Ti-W compound TiW2 [Cmmm, No. 65] | r²SCAN | average volume per atom 15.9 A^3/atom
YRe2GeC [Cmcm] | TPSS (remark: doubtful: it includes the strain energy of another functional's geometry) | E_f -0.30 eV/atom
Al3Ga3AsSb5 [Cm, No. 8] | LDA | unit cell dimension a 22.05 Å | lattice parameter b 4.256 Å | c lattice constant 7.349 Å | calculated density 4.971 g/cm^3 | mean nearest-neighbour distance 2.569 Å | β (conventional cell) 109.4 degrees
Na5AuO2S [P4/mmm], Pb substituting for Au, 1 in 4 | PBE | net spin magnetic moment per cell 1 Bohr magnetons | maximum spin magnetic moment on a single atom 0.117 Bohr magnetons
TaMoN2 [P-3m1], Sn substituting for Mo (site 1 of 2), 1 in 8 | r²SCAN | N(E) within ~0.4 eV of EF 0.382 states/eV per atom
ZrTiSi4 [Amm2], (010) surface, 3.6 Å film | PBEsol | workfunction 4.36 eV
Mg2Zn3O5 (magnesium zinc oxide) [Imm2, No. 44] | HSE06@PBE | computed largest gap near EF 3.399 eV | computed ε(lowest unoccupied) − ε(highest occupied) 3.399 eV; vs experiment: Zn0.6Mg0.4O (alloy, wurtzite, P63mc): optical gap = 4.35 eV (film, 298 K, approximate, excitonic absorption edge, barrier layers, optical transmittance)
HfZrNb2O8 (hafnium zirconium niobium oxide) [I-42m, No. 121] | RPBE (remark: doubtful) | N(E) within ~0.4 eV of EF 0.519 states/eV per atom